DFT results

Within PBEsol ΔSCF on HSE06 geometries, a Hf atom (bonded to 6 O at 1.95 to 2.33 Å; 2.2 Å from the defect's centre; 1.1 Å into the monoclinic HfO2 from the interface) at an O vacancy (charge +1; spin moment 1 μB; 0.8 Å into the monoclinic HfO2 from the interface) in a stack of monoclinic HfO2(001) on amorphous SiO2 (remark: atoms' shifts narrowly missed their lab check; one small model of the interface; the mean of any spin-split line; includes a move of the unpaired electrons, which photoemission may not show; the frozen core made Hf's shifts 21% too large in test molecules) is found to have a Hf 4f core-level shift relative to the mean binding energy inside the defect-free monoclinic HfO2 of 0.05 eV. Within PBEsol ΔSCF on HSE06 geometries, a Hf atom (bonded to 1 H at 1.96 Å and 6 O at 1.97 to 2.80 Å; bonded to the added H; 1.3 Å into the orthorhombic Hf0.5Zr0.5O2 from the interface) at an O vacancy with added 2 H (charge 0; 0.3 Å into the amorphous SiO2 from the interface) in a stack of interface model of orthorhombic Hf0.5Zr0.5O2(100) on a-SiO2 (remark: atoms' shifts narrowly missed their lab check; one small model of the interface; the alloy is an ordered stand-in; atoms move off their sites; the frozen core made Hf's shifts 21% too large in test molecules) is found to have a Hf 4f binding energy shift with respect to the same atom without the defect of -0.18 eV, a Hf 4f initial-state shift referenced to the same atom without the defect of -0.07 eV and a final-state component of the Hf 4f CLS vs. the same atom in the defect-free cell of -0.11 eV.